Computed values

Q: What does PBE+D3(BJ) give for a Br-for-S substitution (Br$_{\mathrm{S}}$) in ZrSSe [No. 12] (1 in every 12 substituted)?
A: The lattice constant a is 13.46 Å, the lattice constant b is 3.682 Å, the lattice constant c is 6.376 Å, the mean distance from the doped site to its 3 nearest neighbours is 2.815 Å and the change in volume per atom is 0.720 %.

Task: estimate the DFT (PBEsol) result for rock-salt BaTe [Fm-3m].
Answer: mean electronic relative permittivity 6.267, long-wavelength refractive index (mean over directions) 2.503 and birefringence (extraordinary less ordinary index) 0.000
Measurements on it find an electronic permittivity of 5.66 (rock-salt) and a refractive index of 2.44 (cubic, at 589 nm, 298 K).